Calculated properties

| compound | space group | theory | vt (polycrystal) [km/s] | Debye temperature (elastic) [K] |
|---|---|---|---|---|
| monoclinic Y3Ga2SnGe | Cm, monoclinic | HSE06 | 2.731 | 315.5 |
| monoclinic Mg2CdZnS3Te | Pm, monoclinic | PET-MAD-S 1.6 (machine-learned potential) | 2.243 | 257.2 |
| SnPbGe4Si10 | Amm2 | SevenNet-0 (machine-learned potential) | 2.612 | 306.5 |
| Cu2Sn3Pb | Pn-3m | PET-OMat-S (machine-learned potential) | 1.378 | 161.7 |
| triclinic Ru4SbAs3S4 | P1, triclinic | PET-OMAD-S (machine-learned potential) | 3.579 | 464.0 |
| monoclinic Na4AlGaF10 | C2/m, monoclinic | SevenNet-0+D3(BJ) (machine-learned potential) | 2.866 | 406.7 |
| triclinic Sr8SiGe3O16 | P1, triclinic | rigid-ion Morse (force field) | 2.627 | 351.7 |
| monoclinic Ca2TiSiSe2O12 | C2, monoclinic | MACE-MPA-0 (machine-learned potential) | 3.785 | 549.6 |
| tetragonal BaEu3H4Cl4 | I4mm, tetragonal | PET-OMat-S (machine-learned potential) | 1.917 | 233.7 |
| triclinic Ni12AlAgCu2 | P-1, triclinic | EAM (force field) | 2.584 | 378.6 |
| monoclinic Sc2AlInN4 | Pm, monoclinic | PET-OMAD-S (machine-learned potential) | 3.344 | 470.7 |
| monoclinic Cs2In2As2O | C2/m, monoclinic | PBEsol | 1.771 | 190.2 |
| Be3ZnCd2Se3Te3 | P31m | MACE-MPA-0 (machine-learned potential) | 2.264 | 256.6 |
| MnFeCo4Ni8 | Cm | PET-OMat-S (machine-learned potential) | 3.212 | 479.6 |
| BaSr2Si3O9 | R3m | SevenNet-l3i5+D3(BJ) (machine-learned potential) | 4.032 | 596.2 |
| orthorhombic Tl2HgSe2 | Pbam, orthorhombic | PBEsol | 0.878 | 95.45 |
| orthorhombic CaMgTi4O8 | Amm2, orthorhombic | GFN1-xTB (tight binding) | 3.777 | 621.3 |
| WTa5Nb | Cm | PET-MAD-S 1.6 (machine-learned potential) | 1.579 | 203.1 |
| rhombohedral CoCu6 | R-3m, rhombohedral | PBEsol | 2.684 | 400.9 |
| monoclinic CsNa2TaSeS3 | Cm, monoclinic | MACE-MPA-0 (machine-learned potential) | 1.569 | 164.8 |
| triclinic AgAlSiTeSe3 | P1, triclinic | PBEsol | 1.997 | 225.4 |
| monoclinic YScAl4N6 | Pm, monoclinic | PET-MAD-S 1.6 (machine-learned potential) | 4.728 | 711.2 |
| monoclinic Ta8HfVB12 | C2/m, monoclinic | SevenNet-0 (machine-learned potential) | 2.668 | 404.1 |
| trigonal PtNi2Cu3 | P3m1, trigonal | PBEsol | 2.691 | 393.5 |
| orthorhombic LaLuRh5B4 | Fmm2, orthorhombic | PET-OMAD-S (machine-learned potential) | 2.705 | 379.3 |
| V3B2 | Cmcm | PBEsol | 4.158 | 637.1 |
| HfNiRu5Zn | Amm2 | r2SCAN | 2.419 | 336.2 |
| tetragonal Ca4CdCu3O8 | I4/mmm, tetragonal | MACE-MPA-0 (machine-learned potential) | 3.457 | 491.8 |
| monoclinic CoRuCu10 | Cm, monoclinic | PET-OMat-S (machine-learned potential) | 2.439 | 356.4 |
| orthorhombic Zr2TiGaC | Cmcm, orthorhombic | SevenNet-l3i5 (machine-learned potential) | 2.780 | 361.3 |
| Li4CuNCl2 | Immm | LDA | 3.171 | 429.1 |
| orthorhombic PdPt2Ni5 | Cmmm, orthorhombic | MACE-MPA-0 (machine-learned potential) | 2.523 | 359.9 |